Simulation summary

clean Cu(111) surface, surface Cu atom (bonded to 9 Cu, and to Sn of the adsorbate; level with the adsorbate-free surface's top heavy atom; one of 3 alike) beside reacted Sn(NMe2)4 (split into C6H18N3Sn (on Cu) and C2H6N (on Cu)), surface coverage 0.67 nm⁻²
functional: RPBE ΔSCF on r2SCAN+rVV10 geometries
remark: its lab check passed, but had no case like this; other products may be lower
E_B(Cu 2p3/2) (E_F = 0, calibrated to one experimental line): 932.85 eV
ΔE_B(Cu 2p3/2) relative to the substrate line: 0.04 eV